Calculated properties

aqueous-phase reaction of H<sub>3</sub>PO<sub>4</sub>, aided by H<sub>3</sub>O⁺, with the silicon nitride model compound Si(NH<sub>2</sub>)<sub>3</sub>-NH<sub>2</sub> to break the Si–N bond, 3 further explicit waters, etchant at 1 mol/L, its parts already together, associative path / ωB97M-V/SMD//B3LYP-D4 (remark: this method missed its lab check) / G(reactant complex) − G(separated reactants) at 25 °C -45.2 kJ mol⁻¹ / relative free energy ΔG of the adduct IM1 at 25 °C (separated reactants taken as zero) -61.0 kJ mol⁻¹ / Gibbs free energy of the second intermediate (adduct) relative to the separated reactants at 25 °C -64.8 kJ mol⁻¹ / G(TS2, 4 H transfers) − G(separated reactants) at 25 °C -41.8 kJ mol⁻¹
amorphous In-Ga-Zn oxide (In:Ga:Zn = 1:3:2), Ga atom (with a share of the trapped electrons; neighbours O at 1.81, 1.93 and 1.99 Å; nearest metal Ga at 2.66 Å; 1.48 Å from the defect) at an O vacancy (charge 0; the missing O was bonded to 2 Ga and 1 Zn; nearest metals Ga at 1.5 Å, Ga at 1.5 Å, Zn at 2.0 Å, Ga at 2.9 Å and Zn at 3.5 Å) / r2SCAN (remark: such values missed their lab check; a learned potential made the glass) / ⁷¹Ga quadrupolar coupling constant C_Q -24.0 MHz / asymmetry parameter η of the electric field gradient tensor 0.65
wurtzite AlN, Zn<sub>Al</sub>, charge +1, spin 1, about Cs symmetry, nucleus: Al with 4 N at 1.88 to 1.89 Å, 3.74 Å from the atom with the most spin, mean of 2 alike / DD-PBE0 on HSE06 geometries (remark: the isotropic part lacks core polarization) / ²⁷Al isotropic hyperfine coupling constant -4.32 MHz / b(²⁷Al) = (A<sub>∥</sub> − A<sub>iso</sub>)/2 0.80 MHz
zinc-blende GaP, nearest-neighbor Si<sub>Ga</sub>–Si<sub>Ga</sub> pair, charge +1, spin 1/2, about C2v symmetry, nucleus: Ga with 4 P at 2.35 to 2.37 Å, 7.66 Å from the atom with the most spin, mean of 2 alike / r2SCAN on HSE06 geometries / local spin population from Voronoi analysis 0.016 electrons
HfZrO<sub>4</sub> (Pc), nearest-neighbor N<sub>O</sub>–Sc<sub>Hf</sub> pair, polar orthorhombic phase, Hf and Zr in alternate (001) planes, charge +3, spin 1/2, on the O site with 2 Hf and 1 Zr at a mean 2.11 Å, about C1 symmetry, nucleus: O with 1 N at 1.35 Å, 1 Sc at 2.25 Å and 2 Zr at 2.31 to 2.45 Å, 1.35 Å from the atom with the most spin / DD-PBE0 on HSE06 geometries / Fermi contact hyperfine coupling a<sub>iso</sub> of ¹⁷O -16.5 MHz / ¹⁷O dipolar hyperfine coupling T (A∥ = a<sub>iso</sub> + 2T) -26.8 MHz / nuclear quadrupole coupling constant of ¹⁷O -12.4 MHz / local spin population from Voronoi analysis 0.144 electrons
OH-terminated m-ZrO<sub>2</sub>(-111) (4.5 bridging OH nm⁻²), surface O atom (bonded to H and Zr, and to Hf of the adsorbate; 0.2 Å above the adsorbate-free surface's top heavy atom) beside intact adsorbed Hf(MeCp)2Me(OMe), coverage 0.75 per nm² / PBEsol ΔSCF on r2SCAN+rVV10 geometries (remark: its lab check passed, but had no case like this) / O 1s binding energy (referenced to the vacuum level of the adsorbate-free surface, calibrated to one measured line) 535.86 eV / E<sub>B</sub>(O 1s) − E<sub>B</sub>(substrate O 1s) 1.03 eV
amorphous phase of In-Ga-Zn-O with 4:2:3 cation stoichiometry, Zn atom (neighbours O at 1.91, 1.97 and 2.14 Å; H at 1.64 Å; nearest metal In at 3.03 Å; 1.64 Å from the defect) at an O vacancy holding one H (charge -1; as H on metal; the missing O was bonded to 1 In, 1 Ga and 2 Zn; nearest metals Zn at 1.6 Å, Ga at 1.7 Å, Zn at 2.0 Å, In at 2.6 Å and Zn at 3.2 Å) / LAK on r2SCAN geometries (remark: such values missed their lab check; a learned potential made the glass; it may ionize in a larger cell; metals trap two of the electrons, and in HSE06 such forms are almost never as stable as charge +1) / zinc-67 quadrupolar coupling C_Q 24.1 MHz / asymmetry parameter η of the electric field gradient tensor 0.75
amorphous phase of In-Ga-Zn-O with 2:3:1 cation stoichiometry, O atom (bonded to 2 In and 1 Ga; 3.26 Å from the defect) at an O vacancy (charge 0; the missing O was bonded to 3 In and 1 Ga; nearest metals In at 1.7 Å, In at 2.3 Å, Ga at 2.5 Å, Ga at 2.8 Å and In at 2.8 Å) / LAK on r2SCAN geometries (remark: such values missed their lab check; a learned potential made the glass) / nuclear quadrupole coupling constant C_Q of ¹⁷O 4.73 MHz
amorphous phase of In-Ga-Zn-O with 3:1:1 cation stoichiometry, O atom (bonded to 3 In and 1 Zn; 3.06 Å from the defect) at an O vacancy holding two H (charge 0; as two H on metals; the missing O was bonded to 2 In and 1 Ga; nearest metals In at 1.8 Å, Ga at 2.0 Å, In at 2.9 Å, Zn at 3.1 Å and In at 3.3 Å) / r2SCAN (remark: such values missed their lab check; a learned potential made the glass; includes a lasting rearrangement of the glass) / nuclear quadrupole coupling constant C_Q of ¹⁷O 2.45 MHz / asymmetry parameter η of the electric field gradient tensor 0.34
α-quartz GeO2 (P3121), Al on Ge's site, charge 0, spin 1/2, about C1 symmetry, nucleus: O with 1 Al at 1.70 Å and 1 Ge at 1.71 Å, 2.77 Å from the atom with the most spin / r2SCAN on HSE06 geometries (remark: HSE06, which gave the structure, may spread the hole too far) / nuclear quadrupole coupling constant of ¹⁷O -5.49 MHz / local spin population from Voronoi analysis 0.069 electrons
rutile TiO2 (P42/mnm), Rh on Ti's site, charge +1, spin 1, about Cs symmetry, nucleus: Ti with 6 O at 1.92 to 2.04 Å, 2.99 Å from the atom with the most spin, mean of 2 alike / PBEsol on HSE06 geometries (remark: not checked against measurements) / C<sub>Q</sub>(⁴⁷Ti) -19.8 MHz
the reaction Ru(Me-amd)2(CO)2* → Ru(Me-amd)2(CO)* + CO* on Ru(0001) precovered with 3.8 NH per nm², 1.59 nm² cell, Me-amd: N,N'-dimethylacetamidinate / harmonic transition-state theory on RPBE//rev-vdW-DF2 (remark: may be too fast, as any rise to the separated fragments isn't counted; the reactant is unbound in this method, so this means little) / lg(k<sub>fwd</sub>/s⁻¹) at 200 °C 9.6 / lg(k<sub>fwd</sub>/s⁻¹) at 300 °C 10.2 / lg(k<sub>fwd</sub>/s⁻¹) at 400 °C 10.7
α-cristobalite SiO<sub>2</sub>(101) slab bearing 4.9 single silanols (≡Si-OH) per square nanometer of surface, band of the Zn-O stretch of O bonded to Hf and Zn (mixed with the bend of OH bonded to Hf and Si; the lower in wavenumber of 2 such; one mode per cell) at the reacting site after the step Hf-O-H* + ZnEt2 → Hf-O-ZnEt* + C2H6 (earlier: HfCl4 binds at O-H and loses Cl as HCl, then H2O replaces the grafted group's Cl with OH, releasing HCl (three times)), 1.6 nm² cell / PBEsol (remark: not checked against measurements; another conformer than in r2SCAN+rVV10; the product may have lower forms; less sure, as it couples to atoms that were held) / I<sub>IR</sub> per cell (E ⊥ surface) 71 km/mol
monoclinic HfO2 (P21/c), Al on Hf's site next to Y on Hf's site, charge -1, spin 1/2, about C1 symmetry, nucleus: Hf with 7 O at 2.03 to 2.28 Å, 3.71 Å from the atom with the most spin / HSE06 (remark: this charge is never the stable one; the isotropic part lacks core polarization) / isotropic component of the ¹⁷⁷Hf hyperfine tensor -4.49 MHz / axial part (A∥ − A<sub>iso</sub>)/2 of the ¹⁷⁷Hf hyperfine tensor 1.00 MHz
C-type Y<sub>2</sub>O<sub>3</sub>, nearest-neighbor Ge<sub>Y</sub>–N<sub>O</sub> pair, charge +3, C1 symmetry, local vibrational mode: the highest of 2, mainly a stretch of O-N / PBEsol at r2SCAN's lattice (remark: its lab check passed, but had no case like this) / harmonic wavenumber ν̃ 1091 1/cm
atomic F on TaSi<sub>2</sub>(10-12), Si termination, precovered by 15.7 Si per nm², 1.53 nm² cell / optB88-vdW//rev-vdW-DF2 (remark: the same calculation in rev-vdW-DF2 missed its lab check on clean surfaces; the layer has a lower arrangement that the search missed; the layer is metastable) / binding energy to the surface (negative if bound) -5.50 eV
wurtzite GaN (P63mc), interstitial Mo, charge +1, spin 1/2, about C3v symmetry, nucleus: Ga with 4 N at 1.93 to 1.95 Å, 3.78 Å from the atom with the most spin, mean of 3 alike / HSE06 (remark: the sign means little, as η is near 1) / C<sub>Q</sub>(⁶⁹Ga) 2.31 MHz / η<sub>Q</sub> 0.99
otherwise unpassivated GaAs(110) surface, reaction C2H5* + H* → C2H6(g) (recombinative desorption) at two top atoms that face each other across a trough (Ga-C2H5 and As-H), 1.35 nm² cell / r2SCAN+rVV10 (remark: not checked against measurements) / reaction energy ΔE<sub>r</sub> to the isolated products -0.55 eV / energy of reaction to the adsorbed products (desorption not included) -0.81 eV / ΔE<sub>des</sub> of the gaseous product 0.26 eV
bare Cu(100) surface, C atom (bonded to 3 H and N; one of 4 alike) of intact adsorbed SiMe2(NMe2)2, coverage 0.99 per nm² / RPBE ΔSCF on r2SCAN+rVV10 geometries (remark: not checked against measurements; the hole is probably overscreened in this small cell) / C 1s CLS (reference: C bonded to 3 H and N in gaseous BDMADMS, adsorbate-free surface WF added) -0.60 eV
amorphous GaZnO_x (Ga/Zn = 2/1), O atom (bonded to 2 Ga and 1 Zn; 3.76 Å from the defect) at an O vacancy holding two H (charge 0; as two H on metals; the missing O was bonded to 2 Ga and 2 Zn; nearest metals Ga at 2.2 Å, Ga at 2.4 Å, Zn at 2.5 Å, Zn at 2.6 Å and Ga at 3.6 Å) / r2SCAN (remark: not checked against measurements; a learned potential made the glass; with the core hole its sign may differ) / initial-state contribution to the O 1s binding energy shift from the average over O atoms in the defect-free film -0.39 eV / initial-state oxygen 1s core-electron binding energy minus that of the same atom without the defect -0.20 eV
TiB<sub>2</sub> (P6/mmm), Ge<sub>B</sub> / r2SCAN (remark: not checked against measurements; may not be converged with the cell's size) / solution energy of Ge relative to bulk Ge and bulk B 4.50 eV
CoSi (P2<sub>1</sub>3), self-supporting film (orientation (111), thickness 0.76 nm), 12 atomic layers, unlike faces with the top one Co-terminated and cut 0.71 Å above the next Si layer, with 3 F atoms/nm² adsorbed in an ordered layer on the top face, 300 K, current along [10-1] / RPBE on rescaled r2SCAN geometries (remark: not checked against measurements; functionals differ widely on its moments) / width-normalised Sharvin conductance G<sub>Sh</sub>/W 2.62 G₀/nm / ballistic conductance normalised to cross-sectional area 0.263 ×10¹⁵ S/m² / per-area ballistic conductance ratio (G/A)/(G/A)_bulk 3.48 / conductivity ratio σ/σ<sub>bulk</sub> assuming equal, constant relaxation times 2.76 / G↑/(G↑ + G↓) in the ballistic limit (↑ = majority spin) 52 % / ballistic conductance normalised by that of the bare film for the same transport direction 0.981
adsorbed Co(CH<sub>2</sub>CHCH<sub>2</sub>)(CO)<sub>3</sub> on the silicon-terminated (111) surface of CoSi<sub>2</sub> already bearing 5.4 CH<sub>3</sub> per square nanometer, 1.49 nm² cell / optB88-vdW//rev-vdW-DF2 (remark: the same calculation in rev-vdW-DF2 missed its lab check on clean surfaces; the surface itself rearranges) / binding energy to the surface (negative if bound) -1.84 eV
bare β-Si3N4(0001), Si atom (in Cl4Si2; bonded to 3 Cl and Si, and to N of the surface) of reacted Si2Cl6 (split into Cl4Si2 (on N and Si) and 2 × Cl (on Si)), coverage 0.67 per nm² / r2SCAN ΔSCF on r2SCAN+rVV10 geometries (remark: its lab check passed, but had no case like this; the surface is metastable, as it has a lower form; other products may be lower) / Si 2p3/2 binding energy (referenced to the vacuum level of the adsorbate-free surface, calibrated to one measured line) 108.45 eV / E<sub>B</sub>(Si 2p3/2) − E<sub>B</sub>(substrate Si 2p3/2) 1.65 eV / Si 2p3/2 CLS in the initial-state approximation, relative to the substrate peak 2.04 eV / Si 2p3/2 final-state shift vs. the substrate line -0.39 eV
polar Pca2₁ HfO<sub>2</sub> containing Tb on 12.5% of cation sites together with compensating O-site vacancies on 3.12% of O sites, stress-free, one quasi-random Hf28Tb4O62 cell, uniform polarization reversal with the polar and spacer layers swapping roles / PBEsol (remark: the same calculation in r2SCAN+rVV10 missed its lab check; real films switch at far lower fields) / intrinsic coercive field from the maximum slope of the switching path, forward 9.0 MV/cm / homogeneous-switching coercive field from the path's steepest slope, backward 2.4 MV/cm
amorphous phase of In-Ga-Zn-O with 1:1:4 cation stoichiometry, Zn atom (bonded to 4 O; 3.37 Å from the defect) at an O vacancy (charge +2; the missing O was bonded to 2 In and 2 Zn; nearest metals Zn at 2.2 Å, Zn at 2.2 Å, Ga at 2.7 Å, In at 2.8 Å and In at 2.9 Å) / r2SCAN (remark: not checked against measurements; a learned potential made the glass; without the cell's charged background, about 0.2 eV higher per unit of positive charge; with the core hole its sign may differ) / initial-state contribution to the Zn 1s binding energy shift from the average over Zn atoms in the defect-free film 0.46 eV / initial-state zinc 1s core-electron binding energy minus that of the same atom without the defect 0.13 eV
I elimination from adsorbed SiH<sub>2</sub>I<sub>2</sub> to adsorbed SiH<sub>2</sub>I on Si-terminated IrSi(011) (lattice axes b < a < c) carrying 19.1 Ir/nm², 1.57 nm² cell / r2SCAN+rVV10//rev-vdW-DF2 (remark: the same calculation in rev-vdW-DF2 missed its lab check on clean surfaces' barriers; the surface itself rearranges; an adsorbed state may be short-lived; the saddle is mainly another motion than the bond's breaking) / reverse activation energy relative to the separately adsorbed products 2.46 eV
Si0.5Ge0.5(100)-(2×1), with one H on each dimer atom, etch step (*Ge)2(*SiH)Ge• + Br2(g) → (*Ge)2(*SiH)GeBr + Br(g) (the dangling bond taking Br from Br2), 1.22 nm² cell / rev-vdW-DF2//r2SCAN+rVV10 (remark: r2SCAN+rVV10 missed its lab check on barriers; a higher saddle may lie on the way; no saddle was found; one random arrangement of the alloy; other bonds change too; semilocal DFT tends to lower or remove radicals' barriers; the by-product is still bonded) / overall energy barrier (largest increase from any state to a subsequent one, including desorption) 1.30 eV
bare Ir(111) surface, O atom (bonded to C and Ti, and to Ir of the surface; one of 3 alike) of intact adsorbed Ti(OMe)4, coverage 0.98 per nm² / r2SCAN ΔSCF on r2SCAN+rVV10 geometries (remark: not checked against measurements) / core-level O 1s binding-energy shift (relative to O bonded to C and Ti in gaseous Ti(OMe)4, after adding the adsorbate-free surface's work function) -0.46 eV / initial-state part of the O 1s shift (relative to O bonded to C and Ti in gaseous Ti(OMe)4, after adding the adsorbate-free surface's work function) 2.10 eV / final-state (screening) part of the O 1s shift (relative to O bonded to C and Ti in gaseous Ti(OMe)4, after adding the adsorbate-free surface's work function) -2.56 eV
YAl<sub>3</sub>N<sub>4</sub> (Cm), Bi<sub>Y</sub>, an ordered alloy, with the pure elements as reservoirs / r2SCAN with HSE06 band edges (remark: not checked against measurements) / midgap formation energy 5.47 eV / preferred defect charge q with the electron chemical potential at mid-gap 1 e
4H-SiC, nearest-neighbor Cl<sub>C</sub>–Mg<sub>Si</sub> pair, 4H polytype, charge +1, Cs symmetry, local vibrational mode: the only one, mostly of atoms other than the defect's Mg / PBEsol at r2SCAN's lattice (remark: the structure may be metastable in r2SCAN; may lie within the host's longitudinal optical band) / harmonic wavenumber ν̃ 953 1/cm
WSi<sub>2</sub> (I4/mmm), S<sub>i</sub>, most stable site, S next to 6 Si and 2 W / r2SCAN (remark: rough, from a coarse k-mesh) / trace of the relaxation volume tensor 23.9 Å^3